Calculated properties

compound & system & theory & remark & isotropic C-13 hyperfine coupling of the atom with the most spin (charge state -2) [MHz] \\
\hline
vacancy on the Si site near the SiO2-on-4H-SiC(11-20) interface & 4H-SiC side of interface 1, 0.7 Å deep, C_3O_1 site & HSE & one site in one model; this method missed its lab check & 50.5 \\